{"formula": "bare Cu(111) surface", "case": "reaction [C6H13S]* + Hf(NMe2)4 → NMe2* + [C6H13S]Hf(NMe2)3 (Hf(NMe2)4 = tetrakis(dimethylamido)hafnium) at a full inhibitor layer of hexanethiol (bound by HexSH → C6H13S* + ½ H2; 6.1 per nm²), less one molecule per cell,, 1.48 nm² periodic slab, gas held at 10 Pa", "xc": "transition-state theory on optB88-vdW//r²SCAN+rVV10", "remark": "not checked against measurements; from a constrained structure, not a true saddle; the final products' energy is unknown; with estimated vibrations", "log10 of net reaction events per site per second at 150 °C, disregarding competing reactions": -67.2, "log10 of net reaction events per site per second at 250 °C, disregarding competing reactions": -55.4, "log10 of net reaction events per site per second at 350 °C, disregarding competing reactions": -47.3}
{"formula": "Pca2₁ Hf0.5Zr0.5O2 with 6.25% Ga on cation sites, compensated by vacancies on 1.56% of O sites", "case": "film orientation (111), biaxial strain +2%, alloy model: one Hf15Zr15Ga2O63 SQS, domain state: single, tensor axes: 1 = long axis, 3 = P direction from the fluorite reference", "xc": "DFT (r2SCAN)", "remark": "not checked against measurements", "piezoelectric stress constant e31 [C/m²]": -5.53, "piezoelectric stress constant e32 [C/m²]": -4.69, "piezoelectric stress constant e15 [C/m²]": -0.79, "piezoelectric stress constant e24 [C/m²]": 0.76}
{"formula": "pristine Ru(0001)", "case": "N atom (bonded to 2 C and Si, and to Ru of the surface; one of 3 alike) of intact adsorbed SiH(NMe2)3, adsorbed at a surface density of 0.99 × 10¹⁴ per cm²", "xc": "r²SCAN ΔSCF on r²SCAN+rVV10 geometries", "remark": "its lab check passed, but had no case like this; at best metastable, as a reacted form is lower", "binding energy of the N 1s photoemission line (zero at the Fermi level, calibrated using one measured line) [eV]": 399.68}
{"formula": "InGaZnO4 quenched into the amorphous state at 270 K ps⁻¹", "case": "O atom (bonded to 2 Ga and 2 Zn; 2.66 Å from the defect) at an O vacancy holding one H (charge -1; as H on metal; the missing O was bonded to 1 In and 3 Zn; nearest metals In at 1.6 Å, In at 1.8 Å, Zn at 2.0 Å, Zn at 3.6 Å and In at 3.9 Å)", "xc": "HSE06 on r²SCAN geometries", "remark": "such values missed their lab check; a learned potential made the glass; metals trap two of the electrons, and in HSE06 such forms are almost never as stable as charge +1; includes a lasting rearrangement of the glass; the sign means little, as η is near 1", "oxygen-17 quadrupolar coupling C_Q [MHz]": -2.72}
{"formula": "reaction AlCpI2* → AlI2* + (Cp)* on Al/Co-terminated CoAl(110)", "xc": "optB88-vdW//rev-vdW-DF2", "remark": "the same calculation in rev-vdW-DF2 missed its lab check; a bond is so stretched that an adsorbate may be little more than its pieces; close to its periodic image, so may depend on the cell's size; the barrier may be far too high, as the path may not begin at the reactant's lowest pose; only an estimate, as no saddle converged", "Ea from the adsorbed reactant [eV]": 0.71}
{"formula": "isolated cobalt atom on a free-standing hexagonal BN monolayer with a single boron vacancy", "xc": "RPBE on r²SCAN+rVV10 geometries", "remark": "not checked against measurements; assumes that the spin changes freely; leaving the opening costs more", "out-of-plane migration barrier through the layer from the landing site [eV]": 1.15}
{"formula": "aqueous-phase [WO2F3(H2O)]−", "case": "distorted octahedron, spin multiplicity 1", "xc": "ωB97M-V/SMD//B3LYP-D4 with no outer waters", "orbital energy of the HOMO [eV]": -10.706, "E_LUMO (possibly a diffuse state) [eV]": 0.763, "implicit-solvent free energy of solvation [kJ/mol]": -284.5, "μ (center-of-mass origin) [D]": 6.87}
{"formula": "free-standing (100) slab of polar orthorhombic (Pca21) HfO2 with 6 cation layers", "case": "ε_biaxial = +1.5%, bare slab, polar axis ∥ [001]", "xc": "one-shot HSE06 on r²SCAN+rVV10 orbitals and geometries", "remark": "not checked against measurements", "parent-crystal energy at the film's strain, referenced to the bulk monoclinic P21/c phase at zero strain [meV per cation]": 90.9}